DFT results

Q: What does r2SCAN+SOC give for BaPtInSn2 (Imm2)?
A: The density of states within about 0.2 eV of the Fermi level is 0.394 states/eV per atom.

Q: What does SevenNet-0 (machine-learned potential) give for FLi2O2Rh (P-3m1, trigonal)?
A: The lowest optical phonon at the zone centre (negative if imaginary) is 76.65 cm⁻¹.

Q: What does SevenNet-0 (machine-learned potential) give for BrF2K3 (Immm, orthorhombic) (uniaxial [100] strain of +1.5%)?
A: The energy relative to the unstrained cell is 0.443 meV/atom and the uniaxial stress, positive in tension is 0.358 GPa.

Task: estimate the PET-OMAD-S (machine-learned potential) result for HfFeGa5 (P4/mmm) (-2.4% uniaxial strain along [100]).
Answer: volume 15.4 Å³ per atom

Q: What does DFT (r2SCAN) give for hexagonal La2O3 (ε = +1.5% along [1-100], all other strain components zero)?
A: The lowest optical phonon at the zone centre (negative if imaginary) is 99.95 cm⁻¹, the mean electronic relative permittivity is 4.442 and the long-wavelength refractive index (mean over directions) is 2.108.
When unstrained La2O3 (P-3m1) is measured, the electronic permittivity is 4 (from refractive index squared) and the refractive index is 1.89 (at 2000 nm).

Task: estimate the MS-PBEl result for ordered Zn0.5Mg0.5O (Pmmn, orthorhombic).
Answer: calculated band gap 2.51 eV
When Zn0.5Mg0.5O (alloy) is measured, the band gap is 4.5 eV (film).

Task: estimate the DFT (r2SCAN) result for RhIn2 (Cmc21) (+3% uniaxial strain along [001], other dimensions held) (remark: without LO-TO splitting).
Answer: top optical phonon 207 cm⁻¹

Task: estimate the HISS result for AuCNb2 (P63/mmc, hexagonal).
Answer: density of states within about 0.2 eV of the Fermi level 0.441 states/eV per atom

Task: estimate the PET-OMAD-S (machine-learned potential) result for Ge5Pb (P-4m2, tetragonal).
Answer: elastic constant C44 31.22 GPa, Poisson's ratio (Hill average) 0.291, longitudinal speed of sound in a polycrystal 3.771 km/s, transverse speed of sound in a polycrystal 2.049 km/s and elastic Debye temperature 231.0 K

Q: What does DFT (PBEsol) give for FePd (I41/amd, tetragonal) (biaxial ε_∥ = -0.5%, (001) plane)?
A: The density of states within about 0.2 eV of the Fermi level is 1.017 states/eV per atom, the mean Fermi velocity is 2.857 10⁵ m/s, the spin polarisation near the Fermi level is -73.06 %, the largest spin moment on one atom is 2.946 μB, the energy relative to the unstrained cell is 0.495 meV/atom and the mean in-plane stress, positive in tension is -1.262 GPa.
When unstrained FePd (CuAuI type, P4/mmm) is measured, the ordered moment is 2.85 μB (for Fe).

Q: What does LAK give for AlBN2 (R3m, rhombohedral) (under 6 GPa)?
A: The calculated band gap is 3.93 eV.

Q: What does rev-vdW-DF2 give for SnBiO2Cl (I4mm) (remark: without LO-TO splitting)?
A: The top optical phonon is 425 cm⁻¹.

Q: What does DFT (r2SCAN) give for Ta3WZr2 (R-3m, rhombohedral)?
A: The volume is 19.8 Å³ per atom.

Task: estimate the DFT (PBEsol) result for ordered Si1.5Ge0.5C (I-4m2, tetragonal) (remark: without LO-TO splitting).
Answer: top optical phonon 733 cm⁻¹

Q: What does DFT (PBEsol) give for Na2In2S3Se (C2)?
A: The mean electron mass is 0.25 electron masses.

Task: estimate the SCAN+rVV10 result for Ga4O4Si (I-4, tetragonal).
Answer: mean electron mass 0.20 electron masses

Task: estimate the DFT (PBEsol) result for cubic Heusler GaMn3 (remark: not the ground state).
Answer: volume 11.3 Å³ per atom

Task: estimate the DFT (PBEsol) result for ordered Si0.5Ge0.5 (Amm2, orthorhombic) (under +1.5% shear between [100] and [001]).
Answer: energy relative to the unstrained cell 1.014 meV/atom and shear stress 1.018 GPa

Q: What does PET-MAD-S 1.6 (machine-learned potential) give for Ag2BaS2SnTe2 (C2, monoclinic)?
A: The volume is 30.0 Å³ per atom.

Q: What does hybrid DFT (HSE06) give for Ge2LuO7Sc (C2, monoclinic) (lattice parameters set to LaScGe2O7 values)?
A: The mean distance to the nearest neighbour is 1.843 Å and the mean distance from the Lu site to its 6 nearest neighbours is 2.310 Å.

Q: What does rVV10 give for TiSnSe4 (P-3m1)?
A: The energy of formation is -0.65 eV per atom.

Task: estimate the PET-OMat-S (machine-learned potential) result for Mg2Se4Si (I-42m, tetragonal).
Answer: bulk modulus 28 GPa

Task: estimate the DFT (PBEsol) result for Fe3GaN (Pm-3m).
Answer: bulk modulus 278 GPa

Q: What does DFT (r2SCAN) give for Zr2ZnSi2 (C2/c)?
A: The density is 6.022 g/cm³, the mean distance to the nearest neighbour is 2.573 Å, the lattice constant a is 9.235 Å, the lattice constant b is 5.239 Å, the lattice constant c is 7.156 Å and the β of the conventional cell is 104.4 °.